First-principles data

- TaNb2N3 (R32): DFT-PBEsol ΔHf -1.36 eV atom⁻¹
- ZrHf2TaSi8 (C222): DFT-PBE mean atomic volume 15.9 A^3/atom
- HfZrO4 (Cmmm), -2% biaxial strain in the (001) plane: SevenNet-l3i5 (machine-learned potential) strain energy 10.77 meV/atom, mean in-plane stress σ∥ (positive = tensile) -6.722 GPa
- inverse spinel Fe3O4: PBE+U net spin moment 0.57 μ_B/atom; vs measured: saturation moment per atom 0.586 μB (magnetite, 0 K)